Relaxed structures from a DFT study of these cases:
- bis(ethylcyclopentadienyl)ruthenium adsorbed on a full inhibitor layer of 1,2,4-triazole (bound by triazole → C2H2N3* + ½ H2; 5.4 per nm²) on bare Cu(111)
- the reaction Ru(EtCp)2 → C14H17Ru* + H* (by C-H scission; Ru(EtCp)2 = bis(ethylcyclopentadienyl)ruthenium) at a full inhibitor layer of 1,2,4-triazole (bound by triazole → C2H2N3* + ½ H2; 5.4 per nm²) on bare Cu(111)
- the reaction [C2H2N3]* + Ru(EtCp)2 → EtCp* + [C2H2N3]Ru(EtCp)* (Ru(EtCp)2 = bis(ethylcyclopentadienyl)ruthenium) at a full inhibitor layer of 1,2,4-triazole (bound by triazole → C2H2N3* + ½ H2; 5.4 per nm²) on bare Cu(111)
- the reaction Ru(EtCp)2 → Ru(EtCp)* + EtCp* (Ru(EtCp)2 = bis(ethylcyclopentadienyl)ruthenium) at a full inhibitor layer of 1,2,4-triazole (bound by triazole → C2H2N3* + ½ H2; 5.4 per nm²) on bare Cu(111)
- bis(ethylcyclopentadienyl)ruthenium adsorbed on a full inhibitor layer of 1,2,4-triazole (bound by triazole → C2H2N3* + ½ H2; 5.4 per nm²), less one molecule per cell, on bare Cu(111)
- the reaction Ru(EtCp)2 → C14H17Ru* + H* (by C-H scission; Ru(EtCp)2 = bis(ethylcyclopentadienyl)ruthenium) at a full inhibitor layer of 1,2,4-triazole (bound by triazole → C2H2N3* + ½ H2; 5.4 per nm²), less one molecule per cell, on bare Cu(111)
- the reaction Ru(EtCp)2 → Ru(EtCp)* + EtCp* (Ru(EtCp)2 = bis(ethylcyclopentadienyl)ruthenium) at a full inhibitor layer of 1,2,4-triazole (bound by triazole → C2H2N3* + ½ H2; 5.4 per nm²), less one molecule per cell, on bare Cu(111)

They can include metastable forms and reference structures, such as a clean host or a free molecule. Learned potentials proposed many of the starting structures, and made any amorphous part.

A slab (C28Cu108H32N21Ru), relaxed in r2SCAN+rVV10 with the first 54 atoms held:
190
Lattice="13.0813 0 0 -6.5407 11.3288 0 0 0 30" pbc="T T F"
Cu 2.907 0 6
Cu 7.267 0 6
Cu 11.628 0 6
Cu 0.727 1.259 6
Cu 5.087 1.259 6
Cu 9.448 1.259 6
Cu -1.454 2.518 6
Cu 2.907 2.518 6
Cu 7.267 2.518 6
Cu 0.727 3.776 6
Cu 5.087 3.776 6
Cu 9.448 3.776 6
Cu -1.454 5.035 6
Cu 2.907 5.035 6
Cu 7.267 5.035 6
Cu -3.634 6.294 6
Cu 0.727 6.294 6
Cu 5.087 6.294 6
Cu -1.454 7.553 6
Cu 2.907 7.553 6
Cu 7.267 7.553 6
Cu -3.634 8.811 6
Cu 0.727 8.811 6
Cu 5.087 8.811 6
Cu -5.814 10.07 6
Cu -1.453 10.07 6
Cu 2.907 10.07 6
Cu 1.454 0 8.056
Cu 5.814 0 8.056
Cu 10.174 0 8.056
Cu -0.727 1.259 8.056
Cu 3.634 1.259 8.056
Cu 7.994 1.259 8.056
Cu 1.454 2.518 8.056
Cu 5.814 2.518 8.056
Cu 10.174 2.518 8.056
Cu -0.727 3.776 8.056
Cu 3.634 3.776 8.056
Cu 7.994 3.776 8.056
Cu -2.907 5.035 8.056
Cu 1.454 5.035 8.056
Cu 5.814 5.035 8.056
Cu -0.727 6.294 8.056
Cu 3.634 6.294 8.056
Cu 7.994 6.294 8.056
Cu -2.907 7.553 8.056
Cu 1.454 7.553 8.056
Cu 5.814 7.553 8.056
Cu -5.087 8.811 8.056
Cu -0.727 8.811 8.056
Cu 3.634 8.811 8.056
Cu -2.907 10.07 8.056
Cu 1.454 10.07 8.056
Cu 5.814 10.07 8.056
Cu 6.534 1.237 10.059
Cu 2.169 1.267 10.146
Cu 10.894 1.268 10.092
Cu -0.018 2.495 10.11
Cu 4.345 2.517 10.1
Cu 8.72 2.509 10.127
Cu 2.204 3.749 10.105
Cu 6.534 3.741 10.099
Cu -0.012 5.022 10.064
Cu 4.369 5.014 10.086
Cu 8.733 5.028 10.102
Cu -2.19 6.292 10.139
Cu 2.197 6.306 10.088
Cu 6.542 6.294 10.098
Cu -0.03 7.537 10.094
Cu 4.332 7.536 10.097
Cu 2.173 8.77 10.088
Cu 6.511 8.791 10.133
Cu -4.4 10.036 10.117
Cu -0.025 10.058 10.129
Cu 4.353 10.053 10.052
Cu -6.519 11.323 10.1
Cu -2.197 11.277 10.079
Cu 2.184 11.311 10.099
Cu 10.886 3.769 10.166
Cu 8.707 7.55 10.168
Cu -2.204 8.793 10.176
Cu 5.034 1.213 12.005
Cu 0.792 3.774 12.033
Cu 0.817 6.305 12.048
Cu 5.065 11.286 12.01
Cu 9.549 1.197 12.126
Cu 7.186 2.472 12.108
Cu 5.096 3.827 12.149
Cu -1.395 4.997 12.132
Cu 7.236 5.008 12.057
Cu 2.901 5.063 12.09
Cu 5.018 6.291 12.091
Cu 0.77 8.789 12.09
Cu 4.949 8.768 12.127
Cu 2.878 10.009 12.116
Cu -3.66 11.304 12.071
Cu 0.729 11.303 12.109
Cu 0.753 1.227 12.21
Cu -1.457 2.526 12.185
Cu 9.382 3.734 12.197
Cu -3.627 6.335 12.159
Cu 7.197 7.46 12.185
Cu -1.423 7.596 12.194
Cu -3.704 8.841 12.229
Cu -1.381 10.092 12.245
Cu 7.172 10.072 12.175
Cu 2.907 2.485 12.29
Cu 2.823 7.475 12.978
H 3.638 8.978 13.197
N 7.541 1.411 13.787
N -0.856 5.595 13.946
N 8.893 1.226 13.989
N 4.875 3.324 14.021
N 9.28 5.761 14.028
N 6.846 8.055 14.04
N 6.535 9.392 13.969
N 0.192 1.497 14.103
N -0.967 2.232 14.094
N 8.984 4.422 14.056
N -1.033 6.954 14.095
N -3.306 9.52 14.086
N -2.001 9.946 14.135
N 3.777 2.511 14.177
H 3.144 4.743 14.807
C 2.859 6.961 14.84
C -0.015 5.214 14.891
C 6.96 1.129 14.958
H 0.365 4.214 15.01
H 5.895 1.168 15.09
C -0.3 7.306 15.135
C 5.979 9.692 15.147
C 5.361 3.538 15.237
C 9.012 0.856 15.254
C 8.781 4.134 15.345
C 9.262 6.171 15.289
C 6.467 7.658 15.252
C -3.748 9.581 15.347
C 0.481 1.295 15.385
C -1.282 2.426 15.372
H 6.232 4.151 15.409
C 3.227 5.663 15.363
H 3.248 9.777 15.363
C -1.756 10.209 15.419
H 5.614 10.677 15.386
C 3.702 2.29 15.495
H -0.21 8.315 15.494
H 6.594 6.643 15.596
H -3.598 7.187 15.568
H -4.746 9.306 15.637
H 1.306 0.676 15.698
H 9.966 0.65 15.711
H 10.939 3.004 15.673
H 8.506 3.153 15.696
N 0.342 6.25 15.665
H 1.599 9.441 15.762
H -0.794 10.536 15.781
N 7.833 0.789 15.903
H 2.953 1.664 15.945
C 2.963 7.821 16.017
N 5.94 8.651 15.985
C 2.623 9.265 16.105
N -0.409 1.857 16.22
N 4.662 2.91 16.194
N 8.946 5.191 16.152
N -2.815 9.997 16.212
C 3.924 5.809 16.604
C 3.748 7.162 17.009
H 4.472 5.04 17.123
H -1.616 5.332 17.104
Ru 1.878 6.105 17.1
C 2.84 9.852 17.493
H -1.534 7.839 17.627
H 2.433 10.858 17.561
H 0.482 3.52 17.689
H 3.903 9.881 17.742
H 4.167 7.627 17.885
H -3.073 7.086 18.032
C -1.418 5.717 18.107
C 0.834 4.431 18.158
H 2.331 9.243 18.246
C -2.012 7.105 18.278
C 0.033 5.6 18.417
H 2.943 3.956 18.691
C 2.122 4.658 18.701
H -1.93 5.009 18.772
C 0.848 6.567 19.06
C 2.143 5.989 19.241
H -1.915 7.458 19.307
H 0.535 7.544 19.388
H 2.977 6.457 19.74

A slab (C14Cu108H14N21), relaxed in r2SCAN+rVV10 with the first 54 atoms held:
157
Lattice="13.0813 0 0 -6.5407 11.3288 0 0 0 25" pbc="T T F"
Cu 2.907 0 6
Cu 7.267 0 6
Cu 11.628 0 6
Cu 0.727 1.259 6
Cu 5.087 1.259 6
Cu 9.448 1.259 6
Cu -1.454 2.518 6
Cu 2.907 2.518 6
Cu 7.267 2.518 6
Cu 0.727 3.776 6
Cu 5.087 3.776 6
Cu 9.448 3.776 6
Cu -1.454 5.035 6
Cu 2.907 5.035 6
Cu 7.267 5.035 6
Cu -3.634 6.294 6
Cu 0.727 6.294 6
Cu 5.087 6.294 6
Cu -1.454 7.553 6
Cu 2.907 7.553 6
Cu 7.267 7.553 6
Cu -3.634 8.811 6
Cu 0.727 8.811 6
Cu 5.087 8.811 6
Cu -5.814 10.07 6
Cu -1.453 10.07 6
Cu 2.907 10.07 6
Cu 1.454 0 8.056
Cu 5.814 0 8.056
Cu 10.174 0 8.056
Cu -0.727 1.259 8.056
Cu 3.634 1.259 8.056
Cu 7.994 1.259 8.056
Cu 1.454 2.518 8.056
Cu 5.814 2.518 8.056
Cu 10.174 2.518 8.056
Cu -0.727 3.776 8.056
Cu 3.634 3.776 8.056
Cu 7.994 3.776 8.056
Cu -2.907 5.035 8.056
Cu 1.454 5.035 8.056
Cu 5.814 5.035 8.056
Cu -0.727 6.294 8.056
Cu 3.634 6.294 8.056
Cu 7.994 6.294 8.056
Cu -2.907 7.553 8.056
Cu 1.454 7.553 8.056
Cu 5.814 7.553 8.056
Cu -5.087 8.811 8.056
Cu -0.727 8.811 8.056
Cu 3.634 8.811 8.056
Cu -2.907 10.07 8.056
Cu 1.454 10.07 8.056
Cu 5.814 10.07 8.056
Cu 8.724 0.001 10.077
Cu 6.535 1.246 10.076
Cu 10.869 1.272 10.121
Cu -0.032 2.481 10.109
Cu 4.337 2.521 10.113
Cu 2.189 3.747 10.096
Cu 6.533 3.738 10.113
Cu -0.021 5.013 10.073
Cu 4.366 5.016 10.068
Cu 8.745 5.022 10.104
Cu -2.173 6.29 10.138
Cu 2.162 6.276 10.087
Cu 6.556 6.276 10.093
Cu -0.022 7.529 10.097
Cu 4.364 7.55 10.089
Cu 2.163 8.793 10.062
Cu 6.543 8.777 10.111
Cu -4.398 10.044 10.116
Cu 4.359 10.049 10.069
Cu -0.035 10.051 10.114
Cu -6.53 11.316 10.098
Cu -2.199 11.293 10.083
Cu 2.169 1.268 10.157
Cu 8.712 2.508 10.163
Cu 10.892 3.769 10.191
Cu 8.722 7.54 10.157
Cu -2.201 8.798 10.162
Cu 5.042 1.243 12.035
Cu 0.757 3.731 12.03
Cu 5.038 11.3 12.031
Cu 5.108 3.828 12.145
Cu 2.906 5.041 12.08
Cu 7.274 4.987 12.074
Cu 0.786 6.243 12.119
Cu 5.063 6.29 12.071
Cu 2.903 7.524 12.113
Cu 0.78 8.792 12.095
Cu 5.015 8.807 12.145
Cu 2.891 10.008 12.079
Cu -3.653 11.306 12.094
Cu 0.74 11.284 12.067
Cu 0.747 1.19 12.191
Cu 9.465 1.165 12.215
Cu 7.177 2.477 12.169
Cu 11.593 2.496 12.221
Cu 9.399 3.721 12.221
Cu -1.388 4.985 12.187
Cu -3.574 6.331 12.153
Cu 7.255 7.417 12.184
Cu -1.416 7.645 12.184
Cu -3.713 8.827 12.195
Cu 7.176 10.045 12.166
Cu -1.372 10.127 12.227
Cu 2.88 2.488 12.289
N 6.23 9.212 13.841
N -0.538 5.724 13.855
N 8.668 1.108 14.037
N 7.443 1.737 13.979
N 4.57 3.762 14.005
N 9.078 4.448 14.049
N 9.424 5.78 14.016
N -0.804 7.076 13.986
N 6.771 7.95 14.033
N -3.369 9.567 13.998
N 0.197 1.397 14.06
N -0.98 2.112 14.092
N 3.393 3.062 14.147
N -2.084 10.062 14.063
C 0.024 5.356 15.024
C 5.662 9.538 15.021
C 8.716 0.535 15.243
C 6.859 1.503 15.155
C 4.861 4.248 15.212
H 0.334 4.341 15.218
C -0.371 7.402 15.204
C -3.866 9.703 15.234
H 5.168 10.485 15.177
C 0.481 1.108 15.33
C 8.909 4.163 15.346
C 9.458 6.184 15.282
C 6.485 7.632 15.292
C -1.911 10.448 15.328
H 5.883 1.889 15.407
C 11.775 2.202 15.383
C 3.075 3.184 15.441
H 5.75 4.83 15.398
H -4.862 9.397 15.504
H 1.358 0.548 15.619
H -3.364 7.191 15.566
H -0.439 8.404 15.596
H 3.021 11.288 15.584
H 10.903 2.733 15.727
H 8.621 3.189 15.706
H -0.98 10.849 15.696
H 6.812 6.712 15.752
H 2.19 2.745 15.874
N 0.138 6.363 15.881
N 5.805 8.594 15.941
N 7.618 0.763 15.973
N 3.962 3.906 16.136
N 9.137 5.21 16.143
N -2.993 10.24 16.089
N -0.425 1.594 16.187

A slab (C28Cu108H32N21Ru), relaxed in r2SCAN+rVV10 with the first 54 atoms held:
190
Lattice="13.0813 0 0 -6.5407 11.3288 0 0 0 30" pbc="T T F"
Cu 2.907 0 6
Cu 7.267 0 6
Cu 11.628 0 6
Cu 0.727 1.259 6
Cu 5.087 1.259 6
Cu 9.448 1.259 6
Cu -1.454 2.518 6
Cu 2.907 2.518 6
Cu 7.267 2.518 6
Cu 0.727 3.776 6
Cu 5.087 3.776 6
Cu 9.448 3.776 6
Cu -1.454 5.035 6
Cu 2.907 5.035 6
Cu 7.267 5.035 6
Cu -3.634 6.294 6
Cu 0.727 6.294 6
Cu 5.087 6.294 6
Cu -1.454 7.553 6
Cu 2.907 7.553 6
Cu 7.267 7.553 6
Cu -3.634 8.811 6
Cu 0.727 8.811 6
Cu 5.087 8.811 6
Cu -5.814 10.07 6
Cu -1.453 10.07 6
Cu 2.907 10.07 6
Cu 1.454 0 8.056
Cu 5.814 0 8.056
Cu 10.174 0 8.056
Cu -0.727 1.259 8.056
Cu 3.634 1.259 8.056
Cu 7.994 1.259 8.056
Cu 1.454 2.518 8.056
Cu 5.814 2.518 8.056
Cu 10.174 2.518 8.056
Cu -0.727 3.776 8.056
Cu 3.634 3.776 8.056
Cu 7.994 3.776 8.056
Cu -2.907 5.035 8.056
Cu 1.454 5.035 8.056
Cu 5.814 5.035 8.056
Cu -0.727 6.294 8.056
Cu 3.634 6.294 8.056
Cu 7.994 6.294 8.056
Cu -2.907 7.553 8.056
Cu 1.454 7.553 8.056
Cu 5.814 7.553 8.056
Cu -5.087 8.811 8.056
Cu -0.727 8.811 8.056
Cu 3.634 8.811 8.056
Cu -2.907 10.07 8.056
Cu 1.454 10.07 8.056
Cu 5.814 10.07 8.056
Cu 8.683 0.012 10.105
Cu 13.062 0.009 10.133
Cu 2.175 1.221 10.128
Cu 6.506 1.226 10.142
Cu 10.872 1.209 10.15
Cu 0.004 2.492 10.063
Cu 4.374 2.492 10.111
Cu 8.726 2.48 10.097
Cu -2.176 3.774 10.081
Cu 2.185 3.763 10.057
Cu 6.518 3.754 10.1
Cu -0.015 5.046 10.115
Cu 4.378 5.019 10.113
Cu 8.715 5.017 10.065
Cu -2.179 6.26 10.094
Cu 2.173 6.304 10.102
Cu 6.519 6.27 10.1
Cu 0.012 7.55 10.127
Cu 4.353 7.52 10.094
Cu 8.717 7.54 10.069
Cu -2.183 8.822 10.092
Cu 2.153 8.804 10.103
Cu 6.513 8.782 10.086
Cu -4.368 10.062 10.076
Cu 4.369 10.069 10.111
Cu -0.013 10.047 10.201
Cu -2.185 11.312 10.179
Cu -1.443 2.52 12.023
Cu 2.902 5.01 12.05
Cu -1.49 7.512 12.045
Cu 2.891 10.114 12.029
Cu 2.892 2.531 12.066
Cu 7.277 2.537 12.077
Cu 0.75 3.76 12.053
Cu 9.435 3.781 12.076
Cu 7.316 5.014 12.109
Cu 9.42 6.281 12.098
Cu 7.277 7.515 12.107
Cu 2.913 7.583 12.112
Cu -3.687 8.739 12.088
Cu 5.077 8.805 12.124
Cu 7.22 9.994 12.054
Cu 5.038 1.217 12.248
Cu 0.745 1.314 12.172
Cu 5.113 3.79 12.186
Cu -1.471 5.001 12.21
Cu 0.743 6.223 12.165
Cu 5.16 6.227 12.197
Cu -1.458 9.983 12.239
Cu -3.735 11.283 12.175
Cu 0.687 11.324 12.2
Cu 9.496 1.31 12.265
Cu 0.73 8.811 12.278
Cu 5.085 11.288 12.314
N 3.97 7.954 13.811
N 4.679 3.277 14.037
N 0.908 6.731 14.037
N -3.515 10.4 13.959
N 7.695 0.357 14.068
N 0.331 1.114 14.068
N 4.71 1.905 14.128
N 4.749 6.842 14.064
N -2.226 9.942 14.105
N 12.321 0.29 14.22
N 8.894 1.024 14.154
N -1.619 4.841 14.166
N 0.835 8.092 14.186
H -1.438 2.734 14.539
H -2.062 6.85 14.779
C -1.68 3.715 14.922
C 3.978 8.667 14.948
C -1.994 5.801 15.024
H 3.437 9.599 15.03
H 8.713 7.255 15.114
C -4.139 10.117 15.108
C 4.201 3.714 15.203
C 7.234 0.276 15.312
C 0.709 1.471 15.295
H 8.437 4.575 15.346
C 1.109 6.226 15.253
C 5.15 6.98 15.32
C -2.174 9.429 15.335
H -5.181 10.339 15.277
C 4.261 1.628 15.354
H 4.033 4.759 15.403
H 1.191 5.163 15.43
C 12.139 0.204 15.543
C 9.061 1.287 15.452
H 1.554 2.117 15.482
C 1.007 8.301 15.494
H -0.251 11.143 15.541
H 4.164 0.625 15.735
H -1.281 8.975 15.732
H 9.909 1.825 15.843
H 5.765 6.24 15.802
N 4.697 8.1 15.913
H 1.037 9.288 15.929
C 8.291 6.732 15.959
N -3.335 9.529 16.002
H 4.824 10.937 15.995
N 3.939 2.72 16.061
C 8.113 5.311 16.071
N 8.055 0.829 16.213
N -0.056 0.922 16.248
N -2.071 3.94 16.159
N -2.269 5.285 16.214
N 1.167 7.171 16.2
H 6.568 3.147 16.956
C 7.744 7.329 17.121
C 7.493 5.008 17.309
H 7.705 8.386 17.329
C 7.076 3.651 17.784
Ru 9.426 6.122 17.771
H -1.003 7.486 17.855
H 7.958 3.038 17.982
C 7.269 6.27 17.96
H -0.983 4.872 18.422
H 10.373 2.789 18.474
C -1.711 6.987 18.499
H 5.23 4.218 18.771
C -1.676 5.59 18.833
H 6.781 6.398 18.914
C 6.153 3.678 18.993
H -3.113 8.6 19.131
C -2.812 7.565 19.176
H 5.879 2.662 19.275
C 10.613 2.768 19.539
H -1.381 2.785 19.624
C -2.767 5.276 19.674
H 6.626 4.149 19.858
C -3.475 6.51 19.887
H 10.261 1.825 19.957
H 8.889 3.837 20.287
C 9.978 3.946 20.268
H 8.729 6.621 20.507
H 10.295 3.952 21.318
